Pr3Si6N11 in P4bm / DFT (r2SCAN) / isochoric specific heat at 298 K 0.416 J/(g K)
LiDyO2 in Pnma / DFT (r2SCAN) / isochoric specific heat at 298 K 0.389 J/(g K)
γ-tellurium(IV) oxide / DFT (r2SCAN) / isochoric specific heat at 298 K 0.367 J/(g K)
BaCaFe4O7 in Cc / r2SCAN+U / isochoric specific heat at 298 K 0.512 J/(g K)
SrMoF7 in P21 / r2SCAN+U / isochoric specific heat at 298 K 0.586 J/(g K)
Ba2SrB2S6 in C2/m / r2SCAN+rVV10 / isochoric specific heat at 298 K 0.401 J/(g K)
V4Co5Sb5 in I-4 / DFT (r2SCAN) / isochoric specific heat at 298 K 0.287 J/(g K)
Hf2ZrNi4Bi2Sb2 in I-42m / DFT (r2SCAN) / isochoric specific heat at 298 K 0.193 J/(g K)
ZnIn2VO6 in P1 / r2SCAN+U / isochoric specific heat at 298 K 0.439 J/(g K)
CaSiTeO6 in P312 / DFT (r2SCAN) / isochoric specific heat at 298 K 0.519 J/(g K)
cesium beryllium borate fluoride (CsBe2(BO3)F2) in R32 / DFT (r2SCAN) / isochoric specific heat at 298 K 0.567 J/(g K)
CaCu2O4 in Pmna / DFT (r2SCAN) / isochoric specific heat at 298 K 0.567 J/(g K)
Y3CrO6 in R-3 / r2SCAN+U / isochoric specific heat at 298 K 0.472 J/(g K)
Cd2SnGeP4 in I-4 / DFT (r2SCAN) / isochoric specific heat at 298 K 0.332 J/(g K)
Rb2CoS2 in Ibam / r2SCAN+rVV10 / isochoric specific heat at 298 K 0.402 J/(g K)
SrMg2Al2N4 in Cm / DFT (r2SCAN) / isochoric specific heat at 298 K 0.645 J/(g K)